| Crystal | Case | Theory | Remark | Result |
|---|---|---|---|---|
| hydroxylated (101) face of α-cristobalite SiO₂ with 4.9 OH nm⁻² present as single silanols | band of the Si-O stretch of OH bonded to Si (mixed with the motion of the slab's own bonds; bend of OH bonded to Si; the higher in wavenumber of 2 such; one mode per cell) at the reacting site after the step O-H* + SiPh(OMe)3 → O-SiPh(OMe)2* + MeOH, computational cell 1.6 nm² in area | r2SCAN+rVV10 | the product may have lower forms | d_avg of the bonds involved in the stretching mode 1.607 angstrom; Cartesian IFC between the bonded atoms in the bond direction 29.7 eV/Å²; fraction of the band's vibrational character from the assigned motion 48 % |
| β-phase Si₃N₄ (0001) surface with areal densities of 6.0 NH₂/nm² and 6.0 NH/nm² | band of the symmetric N-C stretch of CH3 bonded to N (mixed with the rock of CH3 bonded to N; one mode per cell) at the reacting site after the step N-H* + SiMe3(NMe2) → N-SiMe2(NMe2)* + CH4, computational cell 1.5 nm² in area | GGA-PBEsol | the product may have lower forms | d_avg of the bonds involved in the stretching mode 1.447 angstrom |
| dimerized Si(100)-(2×1) slab with one Si–OH and one Si–H bond per dimer (all Si–OH on the same side of the row) | band of the C-H stretch of CH2 bonded to C and N (the higher in wavenumber of 2 such; one mode per cell) at the reacting site after the step O-H* + Hf(NEtMe)4 → O-Hf(NEtMe)3* + HNEtMe, computational cell 1.2 nm² in area | rev-vdW-DF2 | the product may have lower forms | d_avg of the bonds involved in the stretching mode 1.107 angstrom |